Compound; Case; Method; Remark; Result
F-terminated α-cristobalite SiO2(101) (4.9 F nm⁻²); "etch step (*O)SiF3 + H(g) → *OH + SiF3(g) (H• breaking the last Si-O back bond, from the O side; once the site has reacted with 2 HF), simulation cell of 1.63 nm²"; HSE06-D3(BJ)//r2SCAN+rVV10; not checked against measurements; "ΔE_ads prior to reaction (< 0 when bound) -0.02 eV; relative energy of the separated products (separated reactants = 0) 0.96 eV; energy of the separated products relative to the separated reactants for the best site found 0.83 eV; E(adsorbed products) − E(separated reactants) 0.44 eV"
dimer-reconstructed (100) face of Si0.5Ge0.5 with OH bound to each dimer's silicon atom and H to its germanium partner, alternating sides along the row; etch step (*Ge)2(*GeH)Si(OH) + HCl(g) → (*Ge)2(*GeH)SiCl + H2O(g) (HCl replacing OH), 1.22 nm² slab cell, reaction at the Si with starting bonds of 1.66 Å to O and 2.39, 2.39 and 2.46 Å to Ge, of which the 1.66 Å one is cleaved; HSE06-D3(BJ)//r2SCAN+rVV10; "not checked against measurements; one random arrangement of the alloy"; "ΔE_ads prior to reaction (< 0 when bound) -0.46 eV; relative energy of the separated products (separated reactants = 0) -0.30 eV; E(adsorbed products) − E(separated reactants) -0.69 eV; energy required to desorb the volatile reaction product 0.39 eV"
H-passivated Ge(100)-(2×1), each dimer atom bonded to one H; reaction Ge-H* + MoO2Cl2 → Ge-MoO2Cl* + HCl (ligand exchange on a hydrogen-ended surface), A = 1.28 nm² per surface cell; HSE06-D3(BJ)//r2SCAN+rVV10; not checked against measurements; "adsorption energy of the reactant before it reacts (negative values mean binding) -0.68 eV; reaction energy after desorption of the gaseous product, relative to the separated reactants 0.10 eV; reaction energy to the adsorbed product state, referenced to the separated reactants, before desorption -0.15 eV; E_des (product) 0.25 eV"
dimer-reconstructed Si(100)-(2×1) surface with each dimer atom capped by one H; etch step (*Si)2(*SiH)SiH + HBr(g) → (*Si)2SiHBr + *SiH2 (HBr breaking the Si-Si dimer bond), surface area of 1.18 nm² per cell; HSE06-D3(BJ)//r2SCAN+rVV10; not checked against measurements; "ΔE_ads before reaction (negative if bound) -0.19 eV; ΔE from the separated reactants to the product -1.02 eV"
unpassivated β-Si3N4 (0001) surface; etch step CH2F2(g) → CH2F (on 1 N) + F (on 1 Si) (CH2F2 breaking its C-F bond), simulation cell of 1.50 nm²; RPBE//r2SCAN+rVV10; "not checked against measurements; the surface is metastable, as it has a lower form"; "ΔE_ads prior to reaction (< 0 when bound) -0.27 eV; reaction energy ΔEr (product relative to isolated reactants) -2.44 eV"